DFT results

Cs₂NiFeO₄ (P1̄) by HSE -> average volume per atom 18 Å³ per atom